First-principles data

| Crystal | Symmetry | Case | Theory | Result |
|---|---|---|---|---|
| ordered Mg$_{1.5}$Zn$_{1.5}$La | R3m, No. 160 | - | PBEsol | bulk modulus 53 GPa |
| Co3Cu2Al2 | R3m | (11-20) surface, 6.5 Å film | r2SCAN | mean distance to the nearest neighbour 2.395 Å; distance between the film's outermost nuclei 5.832 Å; shortest distance between two atoms 2.280 Å |
| Ba$_{4}$CaAg | P4/mmm, No. 123 | (110) surface, 5.8-Å-thick slab | r2SCAN | mean distance to the nearest neighbour 3.663 Å; distance between the film's outermost nuclei 3.262 Å; shortest distance between two atoms 3.276 Å |
| La2Rh4AgSn3 | C222 | Sb substituting for Sn (8-fold site), 1 in 9 | PET-OMat-S (machine-learned potential) | substitution energy -0.21 eV |